DFT results

## 2H-stannic sulfide (No. 164)
DD-RSH-CAM results
calculated widest DOS gap near the Fermi level EF: 2.574 eV
calculated E_gap (HOMO-LUMO): 2.574 eV
experimental value: band gap 2.2 eV (CdI2 type, berndtite)

## In8P3As5 (R3m)
HSE12s results
calculated widest DOS gap near the Fermi level EF: 0.666 eV
calculated E_gap (HOMO-LUMO): 0.666 eV